r²SCAN+rVV10 run on Fr5PuO6 (space group C2/m) finished: electron mass (along b) = 13 m_e, electron mass (at 12° from [101]) = 16 m_e, electron mass (at 15° from [10−1]) = 31 m_e
r²SCAN shifted to the HSE06 gap run on K2NbSi6O15 (space group P-1, triclinic) finished: refractive index at long wavelengths = 1.59, electronic permittivity = 2.54, refractive index at 589 nm = 1.61, birefringence at long wavelengths = 0.016, birefringence at 589 nm = 0.016, onset of direct absorption at 1 per μm = 6.26 eV
r2SCAN run on PrMgSn (space group I4/mmm, tetragonal) finished: states at the Fermi level = 0.42 per eV per atom
r2SCAN run on La5Ag2Si2 (space group Cmce) finished: states at the Fermi level = 1.00 per eV per atom
r²SCAN+rVV10 run on BaAgAuBi2 (space group P2_1/m, monoclinic) finished: electrons per atom (filled shells, Bi 6s) = 1.9, band centre from the Fermi level (filled shells, Bi 6s) = -11.08 eV, electrons per atom (filled shells, Bi 6p) = 3.9, band centre from the Fermi level (filled shells, Bi 6p) = -2.75 eV
r2SCAN run on W2Ni5Ir2 (space group P-1) finished: interband ε2 (0.5 eV) = 129, interband ε2 (0.75 eV) = 82, interband ε2 (1 eV) = 61, interband ε2 (1.25 eV) = 48, interband ε2 (1.5 eV) = 38, interband ε2 (2 eV) = 32
r²SCAN+rVV10 run on BaIn2Te4 (space group P4/nbm, tetragonal) finished: electron density of states mass = 0.44 m_e, effective density of conduction states at 300 K = 7.3e+18 per cm³, distance to the next conduction band = 0.55 eV, hole mass = 0.81 m_e, hole density of states mass = 1.7 m_e, effective density of valence states at 300 K = 5.5e+19 per cm³
r2SCAN run on Ca3ScAg4 (space group P4/mmm, tetragonal) finished: permittivity at 633 nm (ε1) = -8.2, permittivity at 633 nm (ε2) = 8.3
r2SCAN run on Pd5InBi2 (space group I4/mmm, tetragonal) finished: electrons per atom (filled shells, Bi 6s) = 1.8, band centre from the Fermi level (filled shells, Bi 6s) = -10.76 eV, electrons per atom (filled shells, Bi 6p) = 3.0, band centre from the Fermi level (filled shells, Bi 6p) = -3.70 eV
r2SCAN run on BaHfIr (space group P4/nmm) finished: mean Bader basin volume (Ba) = 38.7 Å³, mean Bader basin volume (Hf) = 15.7 Å³, mean Bader basin volume (Ir) = 43.0 Å³
r2SCAN run on HfZrMnRh (space group P4mm, tetragonal) finished: plasma frequency = 3.04 eV, rms Fermi velocity = 5.36 ×10⁵ m/s, resistivity times mean free path = 30.1 ×10⁻¹⁶ Ω m², lowest plasma frequency = 2.40 eV, highest plasma frequency = 3.32 eV, resistivity times mean free path along best axis = 25.3 ×10⁻¹⁶ Ω m²
HSE06 run on Hg2TcBr8 (space group C2/m) finished: calculated band gap = 2.14 eV